Calculated properties

PtPd2CdO6 (Cmmm, no. 65) by DFT (r2SCAN) → reflectivity at 450 nm 39 %, reflectivity at 550 nm 46 %, reflectivity at 633 nm 47 %, reflectivity at 650 nm 48 %
Cu2ThGe2 (I4/mmm, no. 139) by DFT (r2SCAN) → product of resistivity and electron mean free path along the least favourable axis 23.1 ×10⁻¹⁶ Ω m²